PBEsol gives titanium orthosilicate (#65) (remark: doubtful) an ε(0) of 105. Experimentally, Ti0.5Si0.5O2 (alloy) has a static permittivity of 23 (sol-gel film calcined at 600 C, 0.5 kHz to 13 MHz, approximate).
PBE predicts that boron subarsenide (B6As) has an ε(0) of 8.